Relaxed structures from a DFT study of a Ga vacancy near the interface of SiO2 on the polar faces of Al0.25Ga0.75N

They can include metastable forms and reference structures, such as a clean host or a free molecule. Learned potentials proposed many of the starting structures, and made any amorphous part.

A periodic cell (Al20Ga58H6N75O73Si33, charge -1, net moment 2 μB), relaxed in r2SCAN:
265
Lattice="11.4786 0 0 -0.4415 11.4701 0 0.8757 -0.6175 24.9292" pbc="T T T"
N 2.264 8.839 0.424
N 8.467 7.179 0.483
N 4.591 11.053 0.556
N 9.369 4.157 0.659
N 6.215 4.891 0.719
N 3.264 5.716 0.689
N 0.125 6.444 0.674
N 5.399 7.927 0.656
N 1.839 0.406 0.845
N 7.189 1.901 0.838
N 0.997 3.394 0.82
N 10.721 9.557 0.82
N 7.752 10.316 0.814
N 10.338 1.131 0.905
N 4.099 2.696 0.929
Ga 8 5.407 1.244
Ga 1.884 7.024 1.246
Ga 10.261 7.708 1.225
Ga 4.064 9.291 1.19
Ga 6.759 0.082 1.324
Ga 3.71 0.845 1.279
Ga 11.119 4.7 1.323
Ga 7.189 8.509 1.297
Al 1.013 10.059 1.27
Al 0.557 1.656 1.433
Ga 8.974 2.391 1.381
Ga 2.751 3.973 1.4
Al 4.989 6.169 1.35
Al 9.453 10.85 1.414
Ga 5.877 3.167 1.479
N 3.689 0.851 3.25
N 7.994 5.451 3.222
N 4.968 6.212 3.243
N 1.93 7.005 3.229
N 10.234 7.715 3.195
N 7.122 8.477 3.238
N 4.069 9.221 3.183
N 1.056 9.978 3.18
N 6.731 0.089 3.268
N 0.587 1.647 3.289
N 8.929 2.407 3.316
N 2.77 3.992 3.327
N 11.13 4.694 3.264
N 9.409 10.79 3.283
N 5.87 3.205 3.385
Ga 1.911 0.331 3.846
Al 5.381 7.979 3.839
Al 2.345 8.754 3.848
Ga 10.282 1.129 3.896
Ga 4.083 2.651 3.926
Ga 0.994 3.437 3.921
Ga 9.346 4.21 3.91
Al 6.279 4.974 3.909
Al 3.225 5.74 3.881
Ga 0.117 6.484 3.881
Ga 8.481 7.216 3.898
Ga 10.734 9.488 3.862
Ga 7.617 10.274 3.883
Ga 4.531 11.016 3.893
Ga 7.167 1.874 3.95
N 5.359 8.011 5.739
N 1.895 0.342 5.782
N 10.267 1.122 5.819
N 0.957 3.441 5.844
N 9.391 4.217 5.839
N 6.273 4.969 5.791
N 3.191 5.74 5.774
N 8.478 7.24 5.849
N 2.367 8.73 5.758
N 10.714 9.491 5.809
N 7.567 10.31 5.824
N 7.14 1.839 5.881
N 4.069 2.643 5.861
N 0.133 6.454 5.856
N 4.549 10.999 5.856
Ga 0.564 1.621 6.432
Ga 8.931 2.41 6.441
Ga 2.739 3.952 6.446
Al 11.129 4.68 6.419
Al 1.901 6.979 6.382
Ga 7.128 8.495 6.446
Al 4.095 9.241 6.427
Ga 1.021 10.021 6.39
Ga 9.369 10.793 6.389
Al 6.715 0.085 6.457
Ga 3.654 0.837 6.461
Ga 5.849 3.192 6.49
Ga 4.965 6.23 6.489
Ga 8.023 5.464 6.569
Ga 10.223 7.729 6.56
N 6.704 0.108 8.349
N 11.138 4.625 8.292
N 1.963 6.949 8.267
N 4.116 9.211 8.337
N 1.063 10.111 8.324
N 9.367 10.797 8.312
N 3.624 0.872 8.422
N 0.587 1.568 8.367
N 8.928 2.381 8.353
N 5.784 3.201 8.441
N 2.763 3.902 8.387
N 7.936 5.318 8.437
N 6.911 8.619 8.352
N 5.006 6.211 8.482
N 10.371 7.793 8.505
Ga 0.187 6.398 8.805
Ga 10.246 1.113 8.941
Ga 2.312 8.759 8.926
Ga 10.771 9.631 8.919
Al 1.887 0.352 8.984
Ga 7.157 1.913 9.001
Al 4.061 2.658 8.953
Ga 0.979 3.371 9.011
Ga 9.339 4.199 8.998
Ga 3.236 5.667 9.045
Ga 7.616 10.292 8.974
Ga 4.518 11.006 8.998
Al 6.288 4.939 9.13
Al 5.339 7.956 9.137
Ga 10.087 7.669 10.596
N 11.584 6.437 10.748
N 4.017 2.662 10.812
N 2.264 8.694 10.843
N 1.84 0.336 10.89
N 10.227 1.088 10.851
N 7.202 1.895 10.942
N 9.375 4.078 10.922
N 10.631 9.517 10.886
N 7.584 10.281 10.886
N 0.931 3.301 10.955
N 3.122 5.709 11.044
N 4.454 10.968 11.001
N 6.239 4.9 11.115
N 5.292 8.025 11.087
Al 1.785 6.969 11.213
Ga 3.62 0.881 11.293
Ga 6.693 0.12 11.517
Al 0.486 1.524 11.499
Al 8.962 2.337 11.541
Ga 11.134 4.668 11.479
N 8.479 7.202 11.51
Ga 9.339 10.79 11.47
Ga 5.768 3.049 11.598
Ga 2.679 3.858 11.672
Ga 8.074 5.284 11.721
Ga 7.079 8.573 11.677
Al 3.886 9.237 11.668
Ga 0.927 9.97 11.694
Ga 4.908 6.198 11.817
H 8.793 7.335 12.482
O 11.697 1.055 13.147
O 5.279 2.136 13.135
O 9.26 2.147 13.245
H 2.734 3.748 13.194
O 11.357 5.238 13.19
O 6.919 -0.053 13.282
O 3.136 9.199 13.256
O 8.672 5.13 13.441
O 7.479 8.945 13.442
O 4.968 6.22 13.654
O 9.085 11.057 13.697
Si 10.287 1.114 13.926
Si 7.501 10.442 14.021
Si 10.096 5.238 14.181
Si 5.374 2.37 14.723
O 6.472 3.566 14.938
Si 3.218 9.219 14.873
Si 4.317 6.332 15.126
O 10.086 6.616 15.095
O 4.345 10.334 15.113
O 3.866 2.707 15.214
O 10.33 4.063 15.261
O 3.118 5.226 15.267
O 3.619 7.757 15.37
O 10.666 1.483 15.459
O 7 10.509 15.564
O 5.87 1.163 15.676
O 1.295 3.199 15.684
Si 2.815 3.743 15.848
O 1.885 9.543 15.777
Si 11.203 2.939 15.993
Si 5.505 11.051 15.953
O 7.928 5.53 16.058
Si 7.301 4.021 16.241
Si 9.067 6.682 16.34
O 5.349 6.275 16.405
O 8.69 8.263 16.582
O 10.94 9.701 16.712
O 8.364 2.924 16.778
Si 1.016 9.426 17.145
O 3.111 3.809 17.42
Si 9.502 9.402 17.421
O 6.227 4.109 17.466
O 5.158 10.673 17.476
O 10.836 3.011 17.583
O 8.603 10.724 17.74
Si 5.809 5.629 17.83
O 9.674 6.234 17.783
O 1.112 7.984 17.942
Si 9.296 2.921 18.117
O 1.522 10.575 18.205
O 7.116 6.244 18.621
Si 3.24 4.641 18.774
O 4.549 5.603 18.832
O 1.956 5.607 18.933
O 9.917 8.893 18.909
Si 5.514 -0.363 19.02
O 9.115 1.573 18.973
Si 8.654 5.77 18.965
Si 8.574 0.064 19.09
O 8.845 4.16 19.076
O 4.555 0.944 19.169
Si 1.493 7.115 19.277
O 7.006 0.103 19.385
Si 1.758 -0.345 19.726
O 4.576 9.788 19.85
O 2.134 1.213 19.936
O 3.41 3.472 19.862
O 2.732 7.871 19.986
Si 3.609 1.893 20.101
Si 10.053 9.827 20.234
O 11.268 10.876 20.153
O 9.097 6.47 20.345
O 11.742 6.885 20.336
O 8.75 10.756 20.377
Si 3.361 9.162 20.726
O 2.23 10.317 20.788
Si 10.354 7.125 21.122
O 10.225 8.718 21.376
O 4.316 1.917 21.547
O 5.769 -0.249 22.084
O 3.664 8.7 22.263
Si 5.233 1.16 22.611
O 10.2 6.472 22.637
O 6.17 8.628 23.121
O 5.337 4.179 23.21
O 1.56 7.306 23.2
O 8.77 4.104 23.34
O 11.488 4.236 23.263
O 2.739 4.712 23.307
O 6.436 1.933 23.38
O 10.165 1.908 23.357
O 7.416 6.256 23.371
O 8.181 -0.565 23.543
O 1.528 0.884 23.471
O 4.686 6.602 23.503
O 8.745 8.332 23.522
Si 2.679 8.39 23.535
Ga 5.998 10.358 23.511
O 1.957 9.863 23.64
O 10.318 10.358 23.597
O 4.111 0.634 23.739
Ga 7.01 3.722 23.711
Ga 1.166 5.57 23.653
Si 8.972 6.751 23.672
Si 10.191 3.454 23.772
Si 4.19 5.076 23.817
Si 6.154 7.229 23.808
Ga 11.26 0.598 23.859
Si 2.685 -0.061 24.016
Si 8.846 9.857 23.974
H 8.023 1.257 24.742
H 1.897 2.769 24.723
H 11.544 9.028 24.728
H 5.074 2.131 24.847

A periodic cell (Al20Ga58H6N75O73Si33, charge -2, net moment 1 μB), relaxed in r2SCAN:
265
Lattice="11.4786 0 0 -0.4415 11.4701 0 0.8757 -0.6175 24.9292" pbc="T T T"
N 2.26 8.841 0.421
N 8.463 7.183 0.481
N 4.588 11.055 0.556
N 9.365 4.158 0.653
N 6.211 4.892 0.715
N 3.261 5.716 0.687
N 0.121 6.445 0.673
N 5.395 7.928 0.654
N 1.834 0.406 0.842
N 7.185 1.901 0.835
N 0.994 3.393 0.818
N 10.716 9.56 0.818
N 7.749 10.32 0.808
N 10.334 1.131 0.902
N 4.096 2.696 0.926
Ga 10.257 7.71 1.234
Ga 4.061 9.292 1.199
Ga 6.756 0.083 1.334
Ga 3.706 0.845 1.289
Ga 11.115 4.7 1.327
Ga 7.997 5.409 1.251
Ga 1.88 7.025 1.252
Ga 7.186 8.512 1.306
Al 1.008 10.059 1.278
Al 0.553 1.656 1.438
Ga 8.97 2.393 1.386
Ga 2.748 3.972 1.404
Al 4.986 6.171 1.356
Al 9.448 10.85 1.421
Ga 5.873 3.168 1.483
N 7.99 5.452 3.219
N 4.965 6.213 3.242
N 1.926 7.004 3.227
N 10.228 7.714 3.196
N 7.118 8.478 3.235
N 4.065 9.221 3.182
N 1.052 9.977 3.181
N 6.728 0.088 3.269
N 3.686 0.851 3.251
N 0.583 1.646 3.289
N 8.925 2.406 3.314
N 2.767 3.992 3.326
N 11.127 4.693 3.261
N 9.402 10.789 3.282
N 5.866 3.206 3.383
Ga 1.907 0.33 3.854
Ga 10.276 1.126 3.904
Ga 4.082 2.651 3.936
Ga 0.991 3.436 3.926
Ga 9.342 4.21 3.919
Al 6.277 4.974 3.918
Al 3.224 5.74 3.888
Ga 0.111 6.483 3.89
Ga 8.472 7.218 3.918
Al 5.381 7.98 3.857
Al 2.342 8.753 3.854
Ga 10.726 9.486 3.872
Ga 7.611 10.269 3.905
Ga 4.529 11.016 3.904
Ga 7.164 1.874 3.959
N 5.354 8.012 5.742
N 1.891 0.341 5.783
N 10.264 1.12 5.82
N 0.956 3.438 5.844
N 9.392 4.213 5.837
N 6.271 4.969 5.791
N 3.187 5.738 5.774
N 8.469 7.239 5.849
N 2.361 8.728 5.756
N 10.707 9.488 5.811
N 7.561 10.312 5.827
N 7.136 1.841 5.881
N 4.065 2.642 5.864
N 0.131 6.45 5.856
N 4.544 11 5.858
Ga 0.558 1.618 6.438
Ga 8.926 2.41 6.45
Al 11.125 4.674 6.423
Al 1.898 6.977 6.387
Al 4.095 9.237 6.441
Ga 1.014 10.016 6.394
Ga 9.355 10.789 6.401
Al 6.714 0.084 6.473
Ga 3.651 0.836 6.472
Ga 5.849 3.198 6.503
Ga 2.738 3.954 6.454
Ga 4.968 6.238 6.496
Ga 7.12 8.495 6.548
Ga 8.023 5.468 6.596
Ga 10.203 7.721 6.565
N 11.139 4.612 8.293
N 1.963 6.943 8.269
N 4.079 9.215 8.34
N 1.048 10.11 8.322
N 9.353 10.792 8.317
N 6.689 0.138 8.354
N 3.611 0.874 8.428
N 0.581 1.567 8.369
N 8.929 2.362 8.356
N 5.771 3.208 8.448
N 2.76 3.905 8.391
N 7.95 5.287 8.445
N 6.97 8.577 8.403
N 5.011 6.221 8.478
N 10.392 7.779 8.498
Ga 0.193 6.383 8.802
Ga 10.236 1.099 8.938
Ga 2.304 8.761 8.924
Ga 10.756 9.625 8.903
Al 1.875 0.347 8.982
Ga 7.148 1.917 9.002
Al 4.056 2.659 8.956
Ga 0.978 3.366 9.014
Ga 9.331 4.18 8.998
Ga 3.252 5.675 9.041
Ga 7.571 10.239 8.95
Ga 4.521 10.998 8.989
Al 6.303 4.951 9.119
Al 5.398 7.996 9.095
Ga 10.059 7.655 10.55
N 11.573 6.43 10.745
N 4.009 2.659 10.818
N 2.248 8.693 10.844
N 1.825 0.33 10.888
N 10.224 1.088 10.853
N 7.196 1.901 10.947
N 9.373 4.071 10.929
N 10.619 9.502 10.871
N 7.567 10.293 10.885
N 0.928 3.295 10.961
N 3.118 5.709 11.042
N 4.446 10.967 11.002
N 6.235 4.905 11.115
N 5.285 8.03 11.081
Al 1.776 6.965 11.197
Ga 3.608 0.872 11.272
Ga 9.326 10.782 11.409
Ga 6.687 0.122 11.515
Al 0.478 1.518 11.505
Al 8.955 2.334 11.546
Ga 11.13 4.665 11.474
N 8.475 7.202 11.508
Ga 5.764 3.056 11.59
Ga 7.075 8.574 11.65
Ga 2.676 3.861 11.67
Ga 8.07 5.287 11.709
Al 3.883 9.229 11.653
Ga 0.907 9.958 11.681
Ga 4.909 6.214 11.801
H 8.802 7.344 12.473
O 5.282 2.157 13.14
O 11.687 1.05 13.155
H 2.727 3.76 13.195
O 11.354 5.226 13.193
O 6.91 -0.041 13.288
O 9.255 2.144 13.253
O 3.144 9.171 13.253
O 8.663 5.134 13.441
O 7.465 8.952 13.43
O 4.956 6.221 13.653
O 9.071 11.059 13.757
Si 10.275 1.104 13.934
Si 7.489 10.444 14.018
Si 10.088 5.239 14.175
Si 5.373 2.385 14.722
O 6.471 3.579 14.949
Si 3.215 9.223 14.863
Si 4.323 6.345 15.126
O 10.083 6.619 15.092
O 4.289 10.389 15.108
O 3.867 2.732 15.218
O 10.32 4.076 15.274
O 3.106 5.257 15.284
O 3.665 7.787 15.399
O 10.668 1.494 15.465
O 6.961 10.492 15.561
O 5.866 1.181 15.687
O 1.292 3.219 15.685
Si 2.811 3.765 15.844
O 1.868 9.518 15.765
Si 5.479 11.063 15.94
Si 11.199 2.95 15.99
O 7.928 5.532 16.071
Si 7.302 4.023 16.248
Si 9.067 6.684 16.336
O 5.354 6.263 16.408
O 8.682 8.264 16.58
O 10.934 9.701 16.712
O 8.364 2.924 16.783
Si 1.01 9.419 17.137
O 3.108 3.816 17.42
Si 9.493 9.405 17.413
O 6.236 4.106 17.483
O 5.135 10.673 17.466
O 10.839 3.017 17.586
O 8.599 10.731 17.73
Si 5.81 5.627 17.834
O 9.674 6.244 17.784
O 1.102 7.982 17.944
Si 9.3 2.925 18.117
O 1.522 10.57 18.194
O 7.114 6.247 18.629
Si 3.238 4.643 18.774
O 4.549 5.603 18.838
O 1.954 5.608 18.939
O 9.901 8.895 18.904
Si 5.506 -0.362 19.007
O 9.114 1.577 18.974
Si 8.655 5.775 18.964
Si 8.568 0.068 19.081
O 8.849 4.165 19.076
O 4.551 0.947 19.161
Si 1.489 7.116 19.278
O 6.999 0.103 19.369
Si 1.754 -0.347 19.714
O 4.57 9.793 19.847
O 2.13 1.211 19.925
O 3.403 3.471 19.861
O 2.732 7.873 19.981
Si 3.604 1.892 20.096
O 11.261 10.877 20.134
Si 10.045 9.829 20.226
O 9.097 6.474 20.346
O 11.74 6.888 20.339
O 8.743 10.76 20.369
Si 3.357 9.164 20.725
O 2.221 10.315 20.779
Si 10.351 7.129 21.125
O 10.225 8.723 21.369
O 4.312 1.912 21.541
O 5.763 -0.253 22.085
O 3.659 8.7 22.26
Si 5.229 1.158 22.609
O 10.196 6.479 22.638
O 6.164 8.63 23.119
O 5.333 4.18 23.207
O 1.558 7.307 23.195
O 10.171 1.912 23.346
O 8.764 4.098 23.33
O 11.48 4.244 23.255
O 2.736 4.716 23.302
O 6.432 1.934 23.37
O 7.414 6.262 23.369
O 8.177 -0.563 23.532
O 1.524 0.883 23.465
O 4.684 6.603 23.5
O 8.742 8.339 23.513
Si 2.676 8.392 23.538
Ga 5.993 10.359 23.519
O 1.956 9.866 23.63
O 10.311 10.364 23.584
O 4.104 0.639 23.734
Ga 7.005 3.723 23.715
Ga 1.163 5.572 23.659
Si 8.968 6.759 23.676
Si 10.187 3.457 23.769
Si 4.187 5.077 23.819
Si 6.151 7.232 23.81
Ga 11.257 0.6 23.864
Si 2.681 -0.06 24.017
Si 8.842 9.863 23.972
H 8.018 1.255 24.74
H 1.894 2.768 24.722
H 11.54 9.029 24.726
H 5.068 2.129 24.845

A periodic cell (Al20Ga58H6N75O73Si33, charge -3), relaxed in r2SCAN:
265
Lattice="11.4786 0 0 -0.4415 11.4701 0 0.8757 -0.6175 24.9292" pbc="T T T"
N 2.255 8.843 0.41
N 8.458 7.186 0.475
N 4.584 11.055 0.547
N 9.36 4.159 0.64
N 5.391 7.929 0.645
N 6.207 4.892 0.704
N 3.258 5.716 0.674
N 0.117 6.445 0.662
N 1.828 0.405 0.832
N 7.181 1.902 0.825
N 0.99 3.393 0.806
N 10.711 9.561 0.806
N 7.744 10.322 0.796
N 10.33 1.133 0.891
N 4.092 2.696 0.916
Ga 7.993 5.41 1.248
Ga 1.876 7.024 1.247
Ga 10.254 7.711 1.231
Ga 4.056 9.293 1.196
Ga 6.751 0.085 1.332
Ga 3.701 0.845 1.286
Ga 11.111 4.7 1.321
Al 4.982 6.17 1.35
Ga 7.181 8.514 1.304
Al 1.002 10.059 1.275
Al 0.549 1.656 1.434
Ga 8.965 2.394 1.381
Ga 2.744 3.972 1.399
Al 9.444 10.851 1.415
Ga 5.868 3.168 1.478
N 3.68 0.851 3.241
N 11.121 4.691 3.249
N 7.985 5.45 3.21
N 4.961 6.211 3.232
N 1.924 7.003 3.214
N 10.224 7.713 3.185
N 7.113 8.478 3.227
N 4.061 9.221 3.171
N 1.048 9.976 3.17
N 6.722 0.089 3.26
N 0.578 1.646 3.28
N 8.92 2.406 3.304
N 2.763 3.992 3.315
N 9.398 10.79 3.271
N 5.861 3.206 3.375
Ga 1.902 0.329 3.855
Ga 10.271 1.126 3.904
Ga 4.076 2.65 3.937
Ga 0.987 3.436 3.926
Ga 9.338 4.209 3.917
Al 6.272 4.974 3.918
Al 3.219 5.739 3.886
Ga 0.107 6.481 3.887
Ga 8.468 7.217 3.915
Al 5.375 7.979 3.855
Al 2.337 8.752 3.852
Ga 10.722 9.487 3.871
Ga 7.607 10.271 3.904
Ga 4.523 11.016 3.905
Ga 7.159 1.875 3.959
N 5.346 8.009 5.733
N 2.355 8.726 5.744
N 1.885 0.338 5.774
N 10.258 1.12 5.811
N 0.952 3.437 5.837
N 9.388 4.211 5.83
N 6.265 4.967 5.786
N 3.182 5.735 5.765
N 0.129 6.444 5.839
N 8.465 7.236 5.839
N 10.704 9.488 5.799
N 7.556 10.312 5.818
N 4.538 10.998 5.848
N 7.13 1.841 5.875
N 4.059 2.64 5.858
Ga 0.554 1.614 6.441
Al 11.122 4.673 6.426
Al 1.894 6.976 6.388
Al 4.087 9.235 6.445
Ga 1.011 10.014 6.405
Ga 9.353 10.787 6.406
Al 6.706 0.082 6.473
Ga 3.642 0.832 6.48
Ga 8.921 2.408 6.454
Ga 5.841 3.196 6.509
Ga 2.732 3.953 6.462
Ga 4.96 6.236 6.502
Ga 7.115 8.494 6.543
Ga 8.018 5.467 6.596
Ga 10.203 7.719 6.564
N 6.681 0.136 8.346
N 11.132 4.607 8.289
N 1.958 6.937 8.257
N 4.075 9.215 8.332
N 1.048 10.108 8.317
N 9.35 10.79 8.312
N 3.603 0.871 8.422
N 0.573 1.564 8.359
N 8.921 2.361 8.355
N 5.763 3.204 8.447
N 2.755 3.902 8.393
N 7.941 5.279 8.44
N 6.964 8.572 8.39
N 5.003 6.216 8.475
N 10.393 7.769 8.475
Ga 0.193 6.383 8.807
Ga 10.234 1.098 8.939
Ga 10.765 9.616 8.925
Ga 7.564 10.235 8.946
Al 1.861 0.339 9.018
Ga 7.141 1.91 9.006
Al 4.046 2.651 8.966
Ga 0.97 3.358 9.021
Ga 9.326 4.179 9.004
Ga 2.298 8.759 8.961
Ga 4.509 10.995 8.995
Al 6.294 4.949 9.125
Ga 3.237 5.679 9.056
Al 5.393 7.995 9.094
Ga 10.043 7.654 10.553
N 11.566 6.428 10.743
N 4.013 2.651 10.825
N 2.283 8.658 10.843
N 10.575 9.472 10.843
N 1.81 0.38 10.883
N 10.212 1.09 10.855
N 7.189 1.896 10.946
N 9.362 4.067 10.936
N 7.542 10.297 10.879
N 0.913 3.306 10.959
N 4.438 10.966 11
N 6.228 4.903 11.117
N 3.108 5.694 11.055
N 5.303 8.02 11.067
Al 1.769 6.976 11.223
Ga 3.568 0.854 11.265
Ga 9.324 10.765 11.335
Ga 6.668 0.119 11.522
Al 0.48 1.515 11.511
Ga 11.124 4.671 11.47
N 8.462 7.186 11.517
Al 8.944 2.327 11.556
Ga 5.757 3.054 11.585
Al 3.878 9.207 11.629
Ga 2.669 3.848 11.668
Ga 8.06 5.282 11.72
Ga 7.077 8.574 11.655
Ga 4.899 6.219 11.802
Ga 0.803 9.849 12.099
H 8.8 7.338 12.477
O 11.654 1.133 13.176
O 5.309 2.182 13.157
H 2.706 3.733 13.196
O 11.347 5.222 13.196
O 6.901 -0.04 13.296
O 9.206 2.149 13.271
O 3.293 9.051 13.272
O 7.483 8.966 13.432
O 8.655 5.135 13.458
O 4.964 6.222 13.665
O 9.053 11.085 13.856
Si 10.247 1.125 13.956
Si 7.489 10.455 14.033
Si 10.085 5.245 14.177
Si 5.385 2.403 14.732
Si 3.249 9.201 14.865
O 6.479 3.595 14.981
Si 4.35 6.356 15.142
O 10.083 6.628 15.096
O 4.217 10.459 15.122
O 3.879 2.762 15.222
O 10.325 4.1 15.297
O 3.105 5.293 15.3
O 10.659 1.521 15.488
O 3.763 7.815 15.487
O 6.915 10.471 15.566
O 5.87 1.201 15.706
O 1.3 3.244 15.697
Si 2.819 3.793 15.84
O 1.876 9.456 15.752
Si 5.891 -0.393 15.934
Si 11.208 2.968 15.997
O 7.943 5.527 16.104
Si 7.318 4.019 16.275
Si 9.078 6.686 16.344
O 5.383 6.213 16.422
O 8.681 8.263 16.588
O 10.945 9.688 16.715
O 8.385 2.919 16.799
Si 1.023 9.395 17.119
O 3.127 3.83 17.419
Si 9.501 9.404 17.407
O 6.271 4.088 17.531
O 5.117 10.674 17.465
O 10.861 3.034 17.602
O 8.617 10.738 17.724
O 9.69 6.255 17.796
Si 5.83 5.61 17.857
O 1.101 7.97 17.953
Si 9.323 2.929 18.128
O 1.541 10.553 18.174
O 7.128 6.246 18.653
Si 3.252 4.644 18.778
O 4.565 5.598 18.86
O 9.897 8.89 18.902
Si 5.515 -0.364 19.002
O 9.133 1.579 18.985
O 1.966 5.604 18.952
Si 8.672 5.778 18.973
Si 8.583 0.071 19.073
O 8.873 4.169 19.09
O 4.568 0.95 19.17
Si 1.5 7.112 19.284
O 7.012 0.099 19.356
Si 1.765 -0.356 19.687
O 2.135 1.204 19.898
O 3.406 3.467 19.861
O 4.583 9.793 19.851
O 2.743 7.871 19.982
Si 3.606 1.888 20.09
O 11.271 10.873 20.108
Si 10.053 9.828 20.217
O 9.111 6.477 20.357
O 11.755 6.883 20.351
O 8.753 10.761 20.366
Si 3.366 9.166 20.722
O 2.227 10.315 20.765
Si 10.365 7.133 21.131
O 10.245 8.729 21.365
O 4.295 1.907 21.545
O 5.762 -0.253 22.079
O 3.66 8.707 22.259
Si 5.223 1.155 22.605
O 10.205 6.487 22.646
O 6.165 8.63 23.11
O 5.331 4.182 23.193
O 11.477 4.245 23.242
O 1.559 7.307 23.183
O 10.173 1.914 23.33
O 8.76 4.093 23.314
O 2.735 4.72 23.288
O 6.426 1.935 23.361
O 7.417 6.266 23.361
O 8.172 -0.56 23.519
O 1.523 0.883 23.451
O 4.685 6.603 23.488
O 8.742 8.345 23.499
Si 2.672 8.395 23.533
Ga 5.989 10.359 23.517
O 1.947 9.867 23.617
O 10.306 10.37 23.571
O 4.102 0.631 23.729
Ga 7.002 3.723 23.71
Ga 1.16 5.572 23.651
Si 8.968 6.767 23.674
Si 10.184 3.458 23.758
Si 4.185 5.078 23.809
Si 6.15 7.233 23.804
Ga 11.256 0.604 23.858
Si 2.675 -0.061 24.01
Si 8.838 9.868 23.963
H 8.014 1.255 24.73
H 1.89 2.767 24.711
H 11.536 9.029 24.715
H 5.064 2.129 24.835
